First-principles data

Compound & Space group & System & Method & Surface energy [J/m²] \\
\hline
VTi$_3$NaO$_3$ & R3m & (01-18)-oriented surface & r²SCAN+rVV10 & 1.46 \\
Zr$_2$RbS$_4$ & P2$_1$/m & (201)-oriented surface & DFT-r2SCAN & 0.38 \\